Simulation summary

ωB97M-V/SMD//B3LYP-D4 predicts that the first transition state in the aqueous cleavage of the Hf-O bond of Hf(OH)3-OHf(OH)3 (a cluster model of HfO2) by H3PO4 (4 further explicit waters, etchant at 1 mol/L, a path on which the metal first binds the new group; at this point: Hf-O forms) has a Wiberg bond index of the Hf–O bond to the leaving group of 0.56, an intrinsic atomic orbital (IAO) charge on the Hf center of 1.77 e, a net atomic charge of the leaving O from IAO population analysis of -0.79 e and a Wiberg bond index of the forming Hf–O bond of 0.09.